Calculated properties

* hafnium dioxide (P4_2/nmc, tetragonal), nickel at the hafnium position (Ni_Hf), using elemental reference phases for the atomic chemical potentials: HSE06 (remark: an unsure finite-size correction; a hybrid suits this metal reservoir poorly; not checked against measurements) defect formation energy at the valence band maximum (q = +6) 0.61 eV
* the aqueous cleavage of the Ti-O bond of TiF3-OTi(OH)3 (a cluster model of TiO2) by HF2⁻, 3 further explicit waters, etchant at 1 mol/L, a path on which the metal first binds the new group: PBE0-D3(BJ)/SMD//B3LYP-D4 (remark: this method missed its lab check; the metal has fewer neighbors than in many solids, so may react far more easily than its film; the metal may hold too few waters; ωB97M-V's barriers on metals are below measured ones; forms with a further bridge, which can be much lower, were left out) ΔG‡(25 °C, largest rise from reactants or any earlier minimum) 47.1 kJ mol⁻¹, log10 of the pseudo-first-order Eyring rate constant per bond in s⁻¹ at 25 °C and 1 mol/L etchant 4.5
* aqueous reaction SiF3-NHSi(OH)3 + F⁻ (Si–N cleavage, SiN_x cluster model), 3 additional explicit H₂O, etchant at 1 mol L⁻¹, associative reaction path: ωB97M-V/SMD//B3LYP-D4 (remark: this method missed its lab check) relative Gibbs energy of intermediate 3 (adduct, 25 °C, separated reactants = 0) -59.5 kJ mol⁻¹, relative Gibbs energy of TS4 (Si-N bond breaking, 25 °C, separated reactants set to zero) -42.0 kJ mol⁻¹, free energy of the product complex with respect to the isolated reactants at 25 °C -58.2 kJ mol⁻¹
* α-cristobalite SiO2(101) surface with 4.9 single silanol groups per nm², band of the twist of CH2 bonded to C and O (mixed with the rock of CH3 bonded to C; 3 modes per cell) at the reacting site after the step O-H* + Hf(OEt)4 → O-Hf(OEt)3* + EtOH, cell covering 1.6 square nanometres: PBEsol (remark: not checked against measurements; the product may have lower forms; rough, from few k-points) in-plane IR intensity per cell (x + y) 9.2 km/mol
* amorphous In-Ga-Zn-O (In:Ga:Zn = 3:2:1), O atom (bonded to 2 Ga and 1 Zn at 1.84 to 2.00 Å), defect-free, melt-quenched sample 8: r2SCAN (remark: such values missed their lab check; a learned potential made the glass) ¹⁷O quadrupolar coupling constant C_Q 5.73 MHz, quadrupolar asymmetry 0.27
* clean GaSb (110), reaction CBr4(g) → CBr3* + Br* (dissociative adsorption; CBr3 goes to the Sb atom and Br to the Ga atom) at two bonded surface atoms (bare Ga and bare Sb), cell cross-section 1.58 nm² parallel to the surface: rev-vdW-DF2//r2SCAN+rVV10 (remark: not checked against measurements) adsorption energy before reaction, E(adsorbed) − E(separated) -0.56 eV, product energy referenced to the separated reactants -2.14 eV
* gaseous propionic acid (EtCOOH), O atom (bonded to H and C), free gas-phase molecule: CCSD(T) with a fixed core hole on r2SCAN+rVV10 geometries XPS chemical shift of O 1s vs. O bonded to 2 H in H2O(g) 0.21 eV
* single layer of SnS-type SnGeSSe with Ge and Se in the upper sublayer and Sn and S in the lower sublayer, relaxed from a polar initial structure: HSE06 on r2SCAN+rVV10 geometries (remark: not checked against measurements) theoretical E_gap 1.85 eV
* amorphous gallium zinc oxide with an atomic Ga:Zn ratio of 5:1, O atom (bonded to 2 Ga and 1 Zn; 3.21 Å from the defect) at an O vacancy (charge +2; the missing O was bonded to 3 Ga; nearest metals Ga at 1.7 Å, Ga at 2.4 Å, Ga at 2.7 Å, Ga at 2.9 Å and Ga at 3.2 Å): LAK on r2SCAN geometries (remark: such values missed their lab check; a learned potential made the glass) ¹⁷O quadrupolar coupling constant C_Q 5.59 MHz
* germanium(IV) nitride (P6_3/m, hexagonal), β-Si3N4-type phase, tensile loading in the [2-1-10] direction, all other stresses zero: r2SCAN Ge-N bond length (most elongated bond of this type) under a tensile strain of 12.5% 1.957 Å, Ge-N bond length (most elongated bond of this type) under a tensile strain of 15% 1.994 Å, Ge-N bond length (most elongated bond of this type) under a tensile strain of 17.5% 2.043 Å, Ge-N bond length (most elongated bond of this type) under a tensile strain of 18.8% 2.069 Å, Ge-N bond length (most elongated bond of this type) under a tensile strain of 19.4% 2.079 Å
* hexagonal MoSi2(10-11), Si termination, with F in a subsurface interstitial site, weakest-bound F at 5.6 atoms/nm² (4/cell), most stable subsurface site at depth ≤ 2.15 Å, others still adsorbed: rev-vdW-DF2 (remark: this method missed its lab check on pure metals; metastable, as a structure with a displaced host atom lies lower) energy relative to adsorbed F 4.61 eV
* gas-phase dissociation La(NH2)(NMe2)2⁻ → La(NMe2)2 + NH2⁻: ωB97M-V//ωB97X-D3(BJ) (remark: not checked against measurements) dissociation energy D_0 3.58 eV